First-principles data

Compound	Space group	Case	Method	Mean electron mass [electron masses]
ordered Si0.5Sn0.5	P3m1	-	rVV10	0.12
ordered Cd0.75Mg0.25S0.5Te0.5	Pmm2	(100) biaxial strain, ε = +1.6%	MS2	0.14
β-magnesium molybdate	-	-	PBEsol	3.22
BaPbIn4O8	Pm	-	PBEsol	0.53
In3P2As	I-4m2	-	r²SCAN	0.05
C6H4S4	P21/c	at p = 3 GPa	mTASK	0.98
MgCN2	R-3m	-	r²SCAN+rVV10	0.94
Ca4N2HBr	R-3m	-	r²SCAN	0.82